r²SCAN+D3(BJ)-ATM predicts that Ra2AsI (R-3m) has a heat of formation of -1.73 eV atom⁻¹.
GFN1-xTB (tight binding) predicts that a neutral Vac_C center (site 3 of 3) in tetragonal C5 Nb1 Si4 (I-4m2, tetragonal) (simulation box of 50 atoms) has a density of electronic states g(E) within roughly 0.4 eV on either side of the Fermi level of 0.389 states/eV per atom.
GGA-PBEsol gives a Si_Ge center (site 1 of 3) in orthorhombic Al1 Ge4 La2 Ni3 (C222, orthorhombic) (site fraction 1/12) a substitution energy of -0.26 eV.
r²SCAN predicts that Se substituting for N in Mg3AuN (Pm-3m) (1 in 8) (remark: doubtful) has a substitution energy of 2.31 eV.